Calculated properties

[r²SCAN] rhombohedral Rb3Sr3IrO8 in No. 166: mean atoms-in-molecules (AIM) basin volume for Rb = 25.0 Å3, mean atoms-in-molecules (AIM) basin volume for Sr = 17.9 Å3, mean atoms-in-molecules (AIM) basin volume for Ir = 10.6 Å3, mean atoms-in-molecules (AIM) basin volume for O = 16.4 Å3
[r2SCAN+rVV10] NaFeCl14 in P1: mean atoms-in-molecules (AIM) basin volume for Na = 9.7 Å3, mean atoms-in-molecules (AIM) basin volume for Fe = 8.9 Å3, mean atoms-in-molecules (AIM) basin volume for Cl = 27.9 Å3
[r²SCAN] tetragonal CrMnPd6 in No. 123: mean atoms-in-molecules (AIM) basin volume for Cr = 10.7 Å3, mean atoms-in-molecules (AIM) basin volume for Mn = 10.8 Å3, mean atoms-in-molecules (AIM) basin volume for Pd = 16.2 Å3
[r²SCAN] tetragonal Pd5ZnSe in No. 123: mean atoms-in-molecules (AIM) basin volume for Pd = 16.4 Å3, mean atoms-in-molecules (AIM) basin volume for Zn = 11.3 Å3, mean atoms-in-molecules (AIM) basin volume for Se = 16.3 Å3
[r²SCAN] La2Mg4FeRh in Amm2: mean atoms-in-molecules (AIM) basin volume for La = 27.2 Å3, mean atoms-in-molecules (AIM) basin volume for Mg = 12.4 Å3, mean atoms-in-molecules (AIM) basin volume for Fe = 40.9 Å3, mean atoms-in-molecules (AIM) basin volume for Rh = 42.5 Å3
[r²SCAN] cubic Ca3Cu6Zn2 in No. 229: mean atoms-in-molecules (AIM) basin volume for Ca = 14.8 Å3, mean atoms-in-molecules (AIM) basin volume for Cu = 17.2 Å3, mean atoms-in-molecules (AIM) basin volume for Zn = 19.6 Å3
[r2SCAN+U] maricite NaMnPO4 in No. 62: mean atoms-in-molecules (AIM) basin volume for Na = 8.0 Å3, mean atoms-in-molecules (AIM) basin volume for Mn = 10.5 Å3, mean atoms-in-molecules (AIM) basin volume for P = 2.8 Å3, mean atoms-in-molecules (AIM) basin volume for O = 14.7 Å3
[r2SCAN+rVV10] NbW2Se2S4 in R3m: mean atoms-in-molecules (AIM) basin volume for Nb = 13.1 Å3, mean atoms-in-molecules (AIM) basin volume for W = 13.2 Å3, mean atoms-in-molecules (AIM) basin volume for Se = 24.3 Å3, mean atoms-in-molecules (AIM) basin volume for S = 21.6 Å3
[r²SCAN] tetragonal Hf2CrIn in No. 123: mean atoms-in-molecules (AIM) basin volume for Hf = 16.9 Å3, mean atoms-in-molecules (AIM) basin volume for Cr = 17.4 Å3, mean atoms-in-molecules (AIM) basin volume for In = 24.8 Å3
[r2SCAN+rVV10] monoclinic BiSnS2Cl in No. 12: mean atoms-in-molecules (AIM) basin volume for Bi = 23.5 Å3, mean atoms-in-molecules (AIM) basin volume for Sn = 21.8 Å3, mean atoms-in-molecules (AIM) basin volume for S = 27.9 Å3, mean atoms-in-molecules (AIM) basin volume for Cl = 31.6 Å3
[r2SCAN+rVV10] C10H8Cl4N2Re in Pc: mean atoms-in-molecules (AIM) basin volume for N = 12.0 Å3, mean atoms-in-molecules (AIM) basin volume for H = 5.8 Å3, mean atoms-in-molecules (AIM) basin volume for Re = 12.9 Å3, mean atoms-in-molecules (AIM) basin volume for C = 10.7 Å3, mean atoms-in-molecules (AIM) basin volume for Cl = 31.4 Å3
[r²SCAN] tetragonal SrLaZn2 in No. 123: mean atoms-in-molecules (AIM) basin volume for Sr = 22.1 Å3, mean atoms-in-molecules (AIM) basin volume for La = 26.0 Å3, mean atoms-in-molecules (AIM) basin volume for Zn = 31.7 Å3